Computed values

Q: What does DFT (r2SCAN) give for the (01-12) surface of K6PdGe2 (potassium palladium germanide) (R-3m, #166)?
A: The specific surface energy is 0.20 J m⁻².

Q: What does DFT (r2SCAN) give for Ca12RhV7O32 (calcium rhodium vanadium oxide) (P1, #1)?
A: The net magnetic moment μ is 0.00 μB/atom.

Task: estimate the DFT (r2SCAN) result for NdCo2Ge2 (neodymium cobalt germanide) (I4/mmm, #139).
Answer: mean atomic volume 16.6 Å³ per atom

Task: estimate the DFT (r2SCAN) result for the (131) surface of MoTc2B (molybdenum technetium boride) (Cmcm, #63).
Answer: E_vac − E_F 4.53 eV